Computed values

We ran rVV10 on monoclinic Pb2Ge2Se3Te3 in Cm (+3% biaxial strain in the (001) plane, other dimensions held) and found that its mean distance to the nearest neighbour is 2.841 Å, its shortest distance from Te to its first shell of neighbours is 2.783 Å and its longest distance from Te to its first shell of neighbours is 3.788 Å.
We ran SevenNet-l3i5 (machine-learned potential) on rhombohedral ScGaAl2O6 in R32 (R32 order with 75% unlike pairs) and found that its formation energy is -2.8 eV per atom.
When trigonal MnVSb2 in P-3m1 is calculated with LAK, the magnetic moment is 1.3 μB per atom.
When β-tin(IV) nitride is calculated with DFT (PBEsol), the volume is 17 Å³ per atom.